Simulation summary

When BaHCl (barium hydride chloride) (space group #194) is calculated with PBE, the lowest q = 0 optical phonon frequency ν_opt (minus sign if imaginary) is 60.76 cm-1. We ran PET-OMat-S (machine-learned potential) on W₂Al₅N₇ (space group #187) and found that its lowest q = 0 optical phonon frequency ν_opt (minus sign if imaginary) is -186.0 cm-1. We ran PET-MAD-S 1.6 (machine-learned potential) on ZnSiN₂ (zinc silicon nitride) (space group #156) ((112̄0) in-plane biaxial strain of +3%) and found that its lowest q = 0 optical phonon frequency ν_opt (minus sign if imaginary) is 177.2 cm-1. We ran MACE-MPA-0 (machine-learned potential) on Zr₂TiMoSi₈ (space group #3) and found that its lowest q = 0 optical phonon frequency ν_opt (minus sign if imaginary) is 118.7 cm-1. When AlBN₂ (space group #160) is calculated with PBE, the lowest q = 0 optical phonon frequency ν_opt (minus sign if imaginary) is 304.5 cm-1. When 2H delafossite copper indium oxide is calculated with PBE, the lowest q = 0 optical phonon frequency ν_opt (minus sign if imaginary) is 37.02 cm-1. We ran optB88-vdW on BaTiS3 (space group P3m1) and found that its lowest q = 0 optical phonon frequency ν_opt (minus sign if imaginary) is 85.30 cm-1. We ran PET-OMAD-S (machine-learned potential) on Ge₃Sn (space group #156) and found that its lowest q = 0 optical phonon frequency ν_opt (minus sign if imaginary) is 31.03 cm-1. We ran GFN1-xTB (tight binding) on zinc-blende InP (space group F-43m) (-1% biaxial strain in the (001) plane) and found that its lowest q = 0 optical phonon frequency ν_opt (minus sign if imaginary) is 336.6 cm-1. We ran PET-OMat-S (machine-learned potential) on calcite-type aluminum orthoborate (space group #167) and found that its lowest q = 0 optical phonon frequency ν_opt (minus sign if imaginary) is 244.3 cm-1. When Cu3Au-type PdCu₃ ((111) in-plane biaxial strain of +1%) is calculated with MEAM (force field), the lowest q = 0 optical phonon frequency ν_opt (minus sign if imaginary) is 119.9 cm-1. We ran PBE+D3(BJ) on AlBNAs (space group #187) and found that its lowest q = 0 optical phonon frequency ν_opt (minus sign if imaginary) is -107.4 cm-1. We ran PBE on Ba₂ZrSnO₆ (space group #225) and found that its lowest q = 0 optical phonon frequency ν_opt (minus sign if imaginary) is 68.13 cm-1, its relative permittivity ε_r (electronic contribution, averaged over directions) is 4.632, its zero-frequency electronic refractive index (directional average) is 2.152 and its linear birefringence (e-ray index minus o-ray index) is 0.000. We ran PBE on CsNaF₂ (space group #166) and found that its lowest q = 0 optical phonon frequency ν_opt (minus sign if imaginary) is 70.29 cm-1, its relative permittivity ε_r (electronic contribution, averaged over directions) is 2.236, its zero-frequency electronic refractive index (directional average) is 1.495 and its linear birefringence (e-ray index minus o-ray index) is -0.026. When KNi₂Se₂ (space group #139) ((001) in-plane biaxial strain of +2%) is calculated with r2SCAN, the lowest q = 0 optical phonon frequency ν_opt (minus sign if imaginary) is -35.50 cm-1. When AgNiAl₃ (space group #160) is calculated with EAM (force field), the lowest q = 0 optical phonon frequency ν_opt (minus sign if imaginary) is 65.25 cm-1. When HfZr₂Nb₂O₁₀ (space group #166) is calculated with MACE-MPA-0 (machine-learned potential), the lowest q = 0 optical phonon frequency ν_opt (minus sign if imaginary) is 72.32 cm-1. When HgZnSe₂ (space group #160) (+2% (0001) biaxial strain, out-of-plane dimension fixed) is calculated with Stillinger-Weber (force field), the lowest q = 0 optical phonon frequency ν_opt (minus sign if imaginary) is 56.63 cm-1. When 2H-AuAlO₂ is calculated with PBE, the lowest q = 0 optical phonon frequency ν_opt (minus sign if imaginary) is 56.75 cm-1. When NiCuAl (space group #156) is calculated with PET-OMat-S (machine-learned potential), the lowest q = 0 optical phonon frequency ν_opt (minus sign if imaginary) is 109.4 cm-1. When Ba₂SiVS₆ (space group #164) is calculated with PET-OMat-S (machine-learned potential), the lowest q = 0 optical phonon frequency ν_opt (minus sign if imaginary) is -89.14 cm-1. We ran PBE on beta-Ni₃Sb (space group #225) and found that its lowest q = 0 optical phonon frequency ν_opt (minus sign if imaginary) is 156.5 cm-1. When Al₃As₂Sb (space group #156) (ε_[0001] = +1.5%, uniaxial) is calculated with PET-MAD-S 1.6 (machine-learned potential), the lowest q = 0 optical phonon frequency ν_opt (minus sign if imaginary) is 57.18 cm-1. When Sc₂InAlN₄ (space group #47) (under an applied pressure of 15 GPa) is calculated with PBEsol, the lowest q = 0 optical phonon frequency ν_opt (minus sign if imaginary) is 132.5 cm-1.